Simulation summary

At the DFT (r2SCAN) level, Ba2Sr3In4 (#164) shows an ε″ (interband, 0.5 eV) of 53, an ε″ (interband, 0.75 eV) of 44, an ε″ (interband, 1 eV) of 30, an ε″ (interband, 1.25 eV) of 25, an ε″ (interband, 1.5 eV) of 19 and an ε″ (interband, 2 eV) of 11.

According to DFT (r2SCAN), Na3Ba7Pd2 (Cmmm) has an ε″ (interband, 0.5 eV) of 44, an ε″ (interband, 0.75 eV) of 30, an ε″ (interband, 1 eV) of 24, an ε″ (interband, 1.25 eV) of 17, an ε″ (interband, 1.5 eV) of 11 and an ε″ (interband, 2 eV) of 4.8.

According to DFT (r2SCAN), Pd6PtAu5 (#71) has an ε″ (interband, 0.5 eV) of 93, an ε″ (interband, 0.75 eV) of 53, an ε″ (interband, 1 eV) of 38, an ε″ (interband, 1.25 eV) of 30, an ε″ (interband, 1.5 eV) of 24 and an ε″ (interband, 2 eV) of 16.

At the DFT (r2SCAN) level, MnFeRuSi (#216) shows an ε″ (interband, 0.5 eV) of 52, an ε″ (interband, 0.75 eV) of 47, an ε″ (interband, 1 eV) of 30, an ε″ (interband, 1.25 eV) of 21, an ε″ (interband, 1.5 eV) of 20 and an ε″ (interband, 2 eV) of 23.

At the DFT (r2SCAN) level, Eu2O2(SO4) (C2/c) shows an ε″ (interband, 3 eV) of 0.27 and an ε″ (interband, 5 eV) of 0.05.

According to DFT (r2SCAN), Pd5CuAl4 (P4/mmm) has an ε″ (interband, 0.5 eV) of 41, an ε″ (interband, 0.75 eV) of 19, an ε″ (interband, 1 eV) of 14, an ε″ (interband, 1.25 eV) of 10, an ε″ (interband, 1.5 eV) of 14 and an ε″ (interband, 2 eV) of 6.6.

At the DFT (r2SCAN) level, Sc3Zn5 (#139) shows an ε″ (interband, 0.5 eV) of 57, an ε″ (interband, 0.75 eV) of 58, an ε″ (interband, 1 eV) of 33, an ε″ (interband, 1.25 eV) of 28, an ε″ (interband, 1.5 eV) of 21 and an ε″ (interband, 2 eV) of 17.

At the DFT (r2SCAN) level, Ca4PdCu3 (#25) shows an ε″ (interband, 0.5 eV) of 50, an ε″ (interband, 0.75 eV) of 32, an ε″ (interband, 1 eV) of 24, an ε″ (interband, 1.25 eV) of 18, an ε″ (interband, 1.5 eV) of 14 and an ε″ (interband, 2 eV) of 12.

According to DFT (r2SCAN), Y2Pd4Au3 (#12) has an ε″ (interband, 0.5 eV) of 67, an ε″ (interband, 0.75 eV) of 39, an ε″ (interband, 1 eV) of 30, an ε″ (interband, 1.25 eV) of 23, an ε″ (interband, 1.5 eV) of 18 and an ε″ (interband, 2 eV) of 15.

According to DFT (r2SCAN), Sr2Ga2Al (C2/m) has an ε″ (interband, 3 eV) of 11 and an ε″ (interband, 5 eV) of 5.2.

According to DFT (r2SCAN), Sc4Ru2In5 (#10) has an ε″ (interband, 3 eV) of 13 and an ε″ (interband, 5 eV) of 7.7.

According to DFT (r2SCAN), Sc5HfPt6 (#71) has an ε″ (interband, 3 eV) of 2.8 and an ε″ (interband, 5 eV) of 19.